Calculated properties

With transition-state theory on rev-vdW-DF2//r²SCAN+rVV10, we obtain for the reaction SiHCl3(g) → SiCl3* + H* (dissociative adsorption) at two bonded surface atoms (bare Si and bare Si) on otherwise H-covered Si(110) (1.25 nm² cell) (remark: r2SCAN+rVV10 missed its lab check on barriers) a log10 r (r in s⁻¹ per free site), from the gas phase at 1 Torr and 400 °C of -1.1, a log10 r (r in s⁻¹ per free site), from the gas phase at 1 Torr and 600 °C of -0.5, a log10 r (r in s⁻¹ per free site), from the gas phase at 1 Torr and 800 °C of -0.1, a log10 r (r in s⁻¹ per free site), from the gas phase at 1 Torr and 1000 °C of 0.2, a common logarithm of the rate constant in s⁻¹ for the adsorbed reactant to cross the barrier at 400 °C of 7.4 and a common logarithm of the rate constant in s⁻¹ for the adsorbed reactant to cross the barrier at 600 °C of 8.4.

Calculations on the etch step CH3Cl(g) → CH3 (on 1 O) + Cl (on 2 Hf) (CH3Cl breaking its C-Cl bond) on clean monoclinic HfO<sub>2</sub>(001) surface (1.06 nm² surface cell) with transition-state theory on ωB97M-V//r²SCAN+rVV10 (remark: not checked against measurements; the surface is metastable, as it has a lower form) yield a log10 r (r in s⁻¹ per free site) from the gas phase at 1 Torr, 250 °C of -8.1, a log10 r (r in s⁻¹ per free site) from the gas phase at 1 Torr, 600 °C of -3.8, a lg(k/s⁻¹) at 25 °C, reactant already adsorbed of -19.2, a lg(k/s⁻¹) at 250 °C, reactant already adsorbed of -5.5 and a lg(k/s⁻¹) at 600 °C, reactant already adsorbed of 1.8.

With transition-state theory on r²SCAN+rVV10, we obtain for the reaction GeH3CH3(g) → GeH2CH3* + H* (dissociative adsorption) at two bonded surface atoms (bare Ge and bare Ge) on otherwise H-covered Ge(110) (1.36 nm² cell) (remark: this method missed its lab check on barriers) a log10 r (r in s⁻¹ per free site), from the gas phase at 1 Torr and 300 °C of -1.2, a log10 r (r in s⁻¹ per free site), from the gas phase at 1 Torr and 400 °C of -0.7, a log10 r (r in s⁻¹ per free site), from the gas phase at 1 Torr and 500 °C of -0.4, a common logarithm of the rate constant in s⁻¹ for the adsorbed reactant to cross the barrier at 300 °C of 5.9, a common logarithm of the rate constant in s⁻¹ for the adsorbed reactant to cross the barrier at 400 °C of 6.8 and a common logarithm of the rate constant in s⁻¹ for the adsorbed reactant to cross the barrier at 500 °C of 7.5.

Calculations on the reaction O-SiMe3* + N2O → O-SiMe2(OMe)* + N2 (oxidant's insertion; following O-H* + SiMe3(NMe2) → O-SiMe3* + HNMe2; the grafted Si is bonded to one O of the surface) on α-cristobalite SiO2(101) with 4.9 single silanols per nm² (1.63 nm² cell) with transition-state theory on rev-vdW-DF2//r²SCAN+rVV10 (remark: not checked against measurements) yield a log10 r (r in s⁻¹ per free site), from the gas phase at 1 Torr and 100 °C of -28.3, a log10 r (r in s⁻¹ per free site), from the gas phase at 1 Torr and 200 °C of -21.9, a log10 r (r in s⁻¹ per free site), from the gas phase at 1 Torr and 300 °C of -17.7, a log10 r (r in s⁻¹ per free site), from the gas phase at 1 Torr and 400 °C of -14.7, a common logarithm of the rate constant in s⁻¹ for the adsorbed reactant to cross the barrier at 100 °C of -21.0 and a common logarithm of the rate constant in s⁻¹ for the adsorbed reactant to cross the barrier at 200 °C of -14.0.

With transition-state theory on RPBE//r²SCAN+rVV10, we obtain for the reaction SiH4(g) → SiH3* + H* (dissociative adsorption) at two neighbouring top atoms (bare C and bare C) on otherwise H-terminated 4H-SiC(000-1) (0.98 nm² surface cell) (remark: r2SCAN+rVV10 missed its lab check on barriers; a spin crossing wasn't calculated; its electronic state is in doubt) a log10 r (r in s⁻¹ per free site), from the gas phase at 1 Torr and 1100 °C of 1.7, a log10 r (r in s⁻¹ per free site), from the gas phase at 1 Torr and 1350 °C of 2.1 and a log10 r (r in s⁻¹ per free site), from the gas phase at 1 Torr and 1600 °C of 2.4.

Calculations on the reaction Ge2H6(g) → GeH3* + GeH3* (dissociative adsorption; the two halves go to facing atoms of two dimer rows) at whichever two nearby dimer atoms give the lowest path (bare Si and bare Si) on clean Ge(001)-2×1 whose outermost atomic layer is Si (2.56 nm² surface cell) with transition-state theory on RPBE//r²SCAN+rVV10 (remark: r2SCAN+rVV10 missed its lab check on barriers; a state with two lone dangling bonds may have a lower, spin-polarized form) yield a log10 r (r in s⁻¹ per free site), from the gas phase at 1 Torr and 300 °C of -6.0, a log10 r (r in s⁻¹ per free site), from the gas phase at 1 Torr and 400 °C of -4.8 and a log10 r (r in s⁻¹ per free site), from the gas phase at 1 Torr and 500 °C of -4.0.

With transition-state theory on HSE06-D3(BJ)//r²SCAN+rVV10, we obtain for the reaction CH4(g) → CH3* + H* (dissociative adsorption; CH3 goes to the Ga adatom and H to the N rest atom) at an adatom and the nearest rest atom (bare Ga and bare N) on clean GaN(000-1)-2×2 with Ga adatoms (1.05 nm² cell) (remark: r2SCAN+rVV10 missed its lab check on barriers) a log10 r (r in s⁻¹ per free site), from the gas phase at 1 Torr and 700 °C of -0.1, a log10 r (r in s⁻¹ per free site), from the gas phase at 1 Torr and 900 °C of 0.6 and a log10 r (r in s⁻¹ per free site), from the gas phase at 1 Torr and 1100 °C of 1.1.

With transition-state theory on r²SCAN+rVV10, we obtain for the etch step (*N)2HfF2 + H2O(g) → (*N)HfF2(OH) + *NH (H2O breaking the Hf-N back bond; once the site has reacted with 1 HF; Hf in place of the reacting Si atom; the site also has a dative bond to *NH; the site also has a dative bond to *NH2) on β-Si<sub>3</sub>N<sub>4</sub>(0001) with NH<sub>2</sub> and NH coverages of 6.0 and 6.0 nm⁻² (1.50 nm² surface cell) (remark: this method missed its lab check on barriers; a higher saddle may lie on the way) a log₁₀ of the barrier-crossing rate (s⁻¹ per free site) from the gas phase at 250 °C and 1 Torr of -3.8, a log₁₀ of the barrier-crossing rate (s⁻¹ per free site) from the gas phase at 600 °C and 1 Torr of -1.6, a log10 of the rate constant in s⁻¹ for passage from the adsorbed state through the TS at 25 °C of -7.7, a log10 of the rate constant in s⁻¹ for passage from the adsorbed state through the TS at 250 °C of 0.5 and a log10 of the rate constant in s⁻¹ for passage from the adsorbed state through the TS at 600 °C of 4.9.

With transition-state theory on rev-vdW-DF2//r²SCAN+rVV10, we obtain for the reaction SiHCl3(g) → SiHCl2* + Cl* (dissociative adsorption) at the two atoms of one dimer (bare Si and bare Si) on Si(001)-(2×1) with spectator H adatoms and a single Ga atom in the closest equivalent top-layer site without a direct bond to the reaction site (no hydrogen adsorbed on gallium, 2.36 nm^2 supercell) (remark: r2SCAN+rVV10 missed its lab check on barriers) a log10 r (r in s⁻¹ per free site), from the gas phase at 1 Torr and 400 °C of 2.3, a log10 r (r in s⁻¹ per free site), from the gas phase at 1 Torr and 600 °C of 2.1, a log10 r (r in s⁻¹ per free site), from the gas phase at 1 Torr and 800 °C of 2.0, a log10 r (r in s⁻¹ per free site), from the gas phase at 1 Torr and 1000 °C of 2.0, a common logarithm of the rate constant in s⁻¹ for the adsorbed reactant to cross the barrier at 400 °C of 10.3 and a common logarithm of the rate constant in s⁻¹ for the adsorbed reactant to cross the barrier at 600 °C of 10.6.

With transition-state theory on RPBE//r²SCAN+rVV10, we obtain for the etch step Cl2(g) → Cl (on 1 O) + Cl (on 1 Sn) (Cl2 breaking its Cl-Cl bond) on bare rutile SnO2(110) (1.29 nm² cell) (remark: not checked against measurements; sensitive to the slab's thickness) a log₁₀ of the barrier-crossing rate (s⁻¹ per free site) from the gas phase at 600 °C and 1 Torr of 0.1.